Computed values

CaCuTeF (space group P4/nmm), -0.75% biaxial strain parallel to (001)
functional: HSE06
calculated smallest direct gap: 2.701 eV
energy relative to the unstrained cell: 0.671 meV/atom
mean in-plane stress, positive in tension: -0.755 GPa

InAl$_5$Sb$_6$ (space group C222)
functional: DD-RSH-CAM
calculated smallest direct gap: 1.670 eV

NaNCO (space group R3m), 5 GPa
functional: GW (G0W0@PBE)
calculated smallest direct gap: 8.039 eV

TiSi2-type RuAl$_2$
functional: WC
remark: doubtful: the gap is so narrow that the bands may be crossed or inverted
calculated smallest direct gap: 1.214 eV

Sc$_2$O$_3$ (space group R$\bar{3}$), fixed In$_2$O$_3$ cell
functional: r2SCAN-L
calculated smallest direct gap: 3.941 eV
experiment: unstrained Sc2O3 (Ia-3): band gap = 6.0 eV (approximate)

MgV$_2$O$_6$ (space group C2/m)
functional: DD-RSH-CAM
calculated smallest direct gap: 6.017 eV

BaCa$_2$Pb$_3$S$_6$ (space group C2/m)
functional: WC
calculated smallest direct gap: 1.548 eV

Na2CaHfTe4 (space group P2/m, #10), (001) biaxial strain, ε = -2.4%
functional: HSE06
calculated smallest direct gap: 0.662 eV
energy relative to the unstrained cell: 7.913 meV/atom
mean in-plane stress, positive in tension: -1.776 GPa